DyH2I (R-3m) by HSE06 (remark: 4f levels left out) -> computed least direct gap 2.68 eV, computed band gap with spin-orbit coupling 2.25 eV, computed least direct gap with spin-orbit coupling 2.61 eV
Ba3IrPt intermetallic (R-3m) by r²SCAN+rVV10 -> states at the Fermi level 0.52 per eV per atom
Cs2RhCl2F4 (I4/mmm) by r²SCAN shifted to the HSE06 gap -> refractive index at 589 nm (across c) 1.70, refractive index at 589 nm (along c) 1.88
distrontium germanide (Sr2Ge) (P63/mmc) by r2SCAN -> formation energy -0.6 eV per atom